First-principles data

- reaction 2 Ru(C6H6)(chd)(g) + 3 SiH2I2(g) → Ru2Si3(s) + 4 C6H6(g) + 5 H2(g) + 3 I2(g), chd: 1,3-cyclohexadiene: CCSD(T) with measured sublimation enthalpies and rev-vdW-DF2's formation energy of the solid ΔH_rxn(298 K) -1.04 eV
- reaction Ru(tmm)(CO)3(g) → Ru(s) + 2 C2H2(g) + 3 CO(g) + H2(g), tmm: trimethylenemethane: ωB97M(2) with measured sublimation enthalpies (remark: the same calculation in ωB97M-V missed its lab check) ΔH_rxn(298 K) 5.89 eV
- reaction Rh(acac)3(g) + 9 HCOOH(g) → Rh(s) + 24 CO(g) + 39/2 H2(g), acac: acetylacetonate: ωB97M(2) with measured sublimation enthalpies (remark: the same calculation in ωB97M-V missed its lab check) ΔH_rxn(298 K) 19.59 eV
- net process consuming one MoO2I2(g) and 3/2 HCHO(g) and producing 3/2 CO2(g), 1/2 H2O(g) and 2 HI(g) per atom of solid Mo deposited: ωB97M-V with measured sublimation enthalpies (remark: this method missed its lab check) ΔH_rxn(298 K) -1.82 eV
- the reaction 3 Pt(MeCp)(CH3)3(g) + 1/2 Si2Cl6(g) → Pt3Si(s) + 3 cyclo[C(CH2)CHCHCHCH](g) + 9/4 C2H4(g) + 9/2 CH4(g) + 3 HCl(g): CCSD(T) with measured sublimation enthalpies and rev-vdW-DF2's formation energy of the solid ΔH_rxn(298 K) -1.41 eV
- the reaction CoCp(CO)2(g) + 3 SiH2Cl2(g) → CoSi2(s) + SiCl2(g) + 5/2 C2H2(g) + 2 CO(g) + H2(g) + 4 HCl(g): ωB97M(2) with measured sublimation enthalpies and rev-vdW-DF2's formation energy of the solid (remark: the same calculation in ωB97M-V missed its lab check) ΔH_rxn(298 K) 10.52 eV
- reaction 5 MoO2Cl2(g) + 22 SiHCl3(g) → Mo5Si3(s) + 19 SiCl4(g) + H2(g) + 10 H2O(g): ωB97M(2) with measured sublimation enthalpies and rev-vdW-DF2's formation energy of the solid (remark: the same calculation in ωB97M-V missed its lab check) ΔH_rxn(298 K) -11.68 eV
- reaction NbCp(CO)4(g) + 2/3 Si3H8(g) → NbSi2(s) + 5/3 CH3CCH(g) + 4 CO(g) + 11/6 H2(g): ωB97M(2) with measured sublimation enthalpies and rev-vdW-DF2's formation energy of the solid (remark: the same calculation in ωB97M-V missed its lab check) ΔH_rxn(298 K) 2.17 eV
- reaction TiCpCl3(g) + 3/2 [AlCl3]2(g) + 9/2 H2(g) → TiAl(s) + AlCp(g) + AlCl3(g) + 9 HCl(g): ωB97M(2) with measured sublimation enthalpies and rev-vdW-DF2's formation energy of the solid (remark: the same calculation in ωB97M-V missed its lab check) ΔH_rxn(298 K) 12.44 eV
- reaction IrCp(CO)2(g) + 5 O2(g) → Ir(s) + 5 CO2(g) + 2 CO(g) + 5/2 H2(g): CCSD(T) with measured sublimation enthalpies ΔH_rxn(298 K) -20.92 eV
- reaction 12 Al(CH3)2Cl(g) + ScI3(g) → Al3Sc(s) + 6 Al(CH3)Cl2(g) + 3 AlI(g) + 18 CH3(g): ωB97M-V with measured sublimation enthalpies and rev-vdW-DF2's formation energy of the solid (remark: this method missed its lab check) ΔH_rxn(298 K) 36.09 eV
- reaction Ni(PF3)4(g) + Al(C2H5)3(g) → NiAl(s) + 4 PF3(g) + 3 C2H4(g) + 3/2 H2(g): ωB97M-V with measured sublimation enthalpies and rev-vdW-DF2's formation energy of the solid (remark: this method missed its lab check) ΔH_rxn(298 K) 2.24 eV
- reaction 8 AlH3(N(CH3)3)(g) + TaI5(g) → Al3Ta(s) + 5 AlH2I(g) + 8 N(CH3)3(g) + 7 H2(g): CCSD(T) with measured sublimation enthalpies and rev-vdW-DF2's formation energy of the solid ΔH_rxn(298 K) 2.05 eV
- the reaction Ni(dmap)2(g) + Si2H6(g) → NiSi2(s) + CH3N(CH3)CH2C(CH3)O(g) + CH3CHCH2(g) + CH3NCH2(g) + 3 H2(g) + H2O(g), dmap: 1-dimethylamino-2-propoxide: ωB97M(2) with measured sublimation enthalpies and rev-vdW-DF2's formation energy of the solid (remark: the same calculation in ωB97M-V missed its lab check) ΔH_rxn(298 K) 0.49 eV
- reaction Mo(N(CH3)2)4(g) + 2 SiH4(g) → MoSi2(s) + 4 CH3NCH2(g) + 6 H2(g): ωB97M(2) with measured sublimation enthalpies and rev-vdW-DF2's formation energy of the solid (remark: the same calculation in ωB97M-V missed its lab check) ΔH_rxn(298 K) 0.54 eV
- reaction TiCl4(g) + 2 SiCl4(g) + 6 H2(g) → TiSi2(s) + 12 HCl(g): CCSD(T) with measured sublimation enthalpies and rev-vdW-DF2's formation energy of the solid ΔH_rxn(298 K) 8.23 eV